Formula	Space group	System	Theory	Remark	Result
CaOBr	C2/m	sheet, 2-layer slab	rVV10	-	hole effective mass (harmonic mean over directions) 0.821 m_e
KMg3CdP3	Pmm2	-	DFT-PBEsol	doubtful	hole effective mass (harmonic mean over directions) 0.571 m_e
ordered Cd0.8Hg0.2Te	I-4m2	-	r2SCAN+D3(BJ)-ATM	-	hole effective mass (harmonic mean over directions) 0.162 m_e
Cs2HgClBr3	Immm	-	DFT-r2SCAN	-	hole effective mass (harmonic mean over directions) 0.679 m_e
Sr2ScO3F	P4/nmm	-	SOGGA	-	hole effective mass (harmonic mean over directions) 1.662 m_e
RaPtBr2Cl4	C2	-	DFT-r2SCAN	-	hole effective mass (harmonic mean over directions) 1.763 m_e; E_mix (ref. RaPtCl6 and RaPtBr6, both R-3m) 8.574 meV atom⁻¹
InGeTe3	P-31m	-	SG4	doubtful	hole effective mass (harmonic mean over directions) 0.398 m_e
Zn5S2SeTe2	I-4m2	-	DFT-r2SCAN	-	hole effective mass (harmonic mean over directions) 0.323 m_e
HgI2	I41/amd	sheet, 1-layer slab	rVV10	-	hole effective mass (harmonic mean over directions) 0.685 m_e
ordered MoSe0.5Te1.5	Cm	sheet, 3-layer slab	r2SCAN+rVV10	doubtful	hole effective mass (harmonic mean over directions) 0.678 m_e
HfS2Br2	C2/m	-	GLLB-SC	-	hole effective mass (harmonic mean over directions) 3.048 m_e
Ca2CdPSb	Cmc21	-	DFT-r2SCAN	-	hole effective mass (harmonic mean over directions) 0.459 m_e; median photon energy hν for optical transitions 3.547 eV
CsRbH2Br3Cl	C2	-	DFT-PBEsol	doubtful	hole effective mass (harmonic mean over directions) 1.112 m_e
BaTa2Se2S4	Cm	-	DFT-HSE06	-	hole effective mass (harmonic mean over directions) 0.531 m_e
CsZnBr3	C2/m	-	DFT-PBEsol	-	hole effective mass (harmonic mean over directions) 1.107 m_e; G_VRH 4.09 GPa; Hill Young's modulus EH 10.72 GPa; VRH Poisson's ratio 0.312; longitudinal sound velocity vl (polycrystalline) 1.896 km s⁻¹
Mg2SnSiAs4	I-4	-	DFT-PBEsol	-	hole effective mass (harmonic mean over directions) 0.238 m_e; G_VRH 24.11 GPa; Hill Young's modulus EH 63.29 GPa; elastic constant C11 82.00 GPa; elastic constant C12 43.36 GPa
SrGe2As2	R-3m	-	MGGAC	doubtful: the gap is so narrow that the bands may be inverted	hole effective mass (harmonic mean over directions) 0.273 m_e
Cs2AgCl7	I4/mmm	-	DFT-r2SCAN	doubtful	hole effective mass (harmonic mean over directions) 1.109 m_e
Cs4BeAsP	R3m	-	DFT (LDA)	-	hole effective mass (harmonic mean over directions) 0.943 m_e; G_VRH 7.36 GPa; Hill Young's modulus EH 19.37 GPa; maximum zone-centre vibrational frequency of the computational cell 840.7 cm^-1; E_mix (ref. Cs4BeP2 and Cs4BeAs2, both R-3m) 0.430 meV atom⁻¹; VRH Poisson's ratio 0.315
Li3NbO4	Pmn21	-	DFT-PBEsol	doubtful	hole effective mass (harmonic mean over directions) 3.696 m_e
K2ScSbTe4	P2/m	-	DFT-r2SCAN	doubtful	hole effective mass (harmonic mean over directions) 0.598 m_e
Zr3TiSi4O16	C2	-	TASK	-	hole effective mass (harmonic mean over directions) 1.651 m_e
Cd4S2TeSe	I-4	-	revTPSS	-	hole effective mass (harmonic mean over directions) 0.248 m_e
ordered Sb2S1.5Te1.5	Cm	-	rev-vdW-DF2	doubtful: the gap is so narrow that the bands may be inverted	hole effective mass (harmonic mean over directions) 0.453 m_e